Calculated properties

[PET-OMat-S (machine-learned potential)] Mg2HgTe3 [I-4m2]: stiffness matrix element C44 = 16.11 GPa, Poisson's ratio (Voigt–Reuss–Hill average) = 0.347, polycrystalline longitudinal sound velocity = 3.162 km s⁻¹, transverse wave speed cT in a polycrystalline solid = 1.530 km s⁻¹, Debye temperature from elastic constants = 156.1 K
[PET-OMAD-S (machine-learned potential)] MoS2, two-dimensional structure, uniaxial ε = +3% along the shortest lattice translation: strain energy per atom = 8.857 meV/atom, uniaxial stress (tension positive) = 3.302 N/m
[PBE+D3] Cd2SSe [P3m1]: V/N = 27 Å3/atom
[DFT-PBEsol] Zr2GeSiO8 [Cmmm]: V/N = 11 Å3/atom
[DFT-HSE06] Ge2Sc2Te5 [P-3m1], biaxial ε∥ = -1%, (0001) plane: computed VBM–CBM gap = 0.9 eV
[DFT-PBE] L21 AlFeCo2: V/N = 12 Å3/atom
[DFT-PBEsol] Ti2PbBaO6 [P4/mmm], at p = 15 GPa: lowest zone-center optical phonon frequency (negative if imaginary) = 27.07 cm^-1
[PET-OMAD-S (machine-learned potential)] TlSe [P63/mmc], initial structure: wurtzite: total-energy difference E − E_I4/mcm = 64.22 meV/atom
[DFT-PBE] ReCoCuPb [F-43m], on the lattice of MnCoCuPb: average nearest-neighbor distance ⟨dNN⟩ = 2.697 Å, mean bond length between the Re site and its 8 nearest neighbours = 2.697 Å
[SevenNet-0 (machine-learned potential)] InGa2As3 [Imm2]: lowest zone-center optical phonon frequency (negative if imaginary) = 64.13 cm^-1
[PET-OMAD-S (machine-learned potential)] InNi2Sb [Pmn21], uniaxial strain ε = +1.5% along [010]: V/N = 16 Å3/atom
[DFT-PBEsol] TiSSe, two-dimensional structure, under an in-plane biaxial strain of +1%: vacuum work function = 5.5 eV
[GW (G0W0 from PBE)] SnSiO4 [Cmmm], +2.4% biaxial strain parallel to (010), zero out-of-plane strain: computed VBM–CBM gap = 3.3 eV
[HSE06@PBE] Ca2AlTaO6 [I4/m], at 12 GPa: computed VBM–CBM gap = 6.1 eV
[vdW-DF-C09] AlBNSb [R3m]: V/N = 15 Å3/atom
[MACE-MPA-0 (machine-learned potential)] Zr3N2O3 [Cmc21]: ΔHf = -2.6 eV/atom